Computed values

AuCuPdSn (Ama2, No. 40) by PET-OMat-S (machine-learned potential) → Hill shear modulus 20.85 GPa, VRH Young's modulus 58.99 GPa, Poisson's ratio (Hill) 0.415, longitudinal wave velocity of the polycrystalline aggregate 3.456 km/s, vt (polycrystal) 1.319 km/s, Debye temperature derived from elastic moduli 173.8 K
Mg6ZnAl (Cmmm), Cmmm order by MACE-MPA-0 (machine-learned potential) → Hill shear modulus 20.58 GPa, VRH Young's modulus 53.58 GPa, maximum zone-centre phonon frequency ω_max of the modelled cell 256.2 cm-1, relative energy vs. P4/mmm ordering 0.143 meV per atom, Poisson's ratio (Hill) 0.302, longitudinal wave velocity of the polycrystalline aggregate 5.508 km/s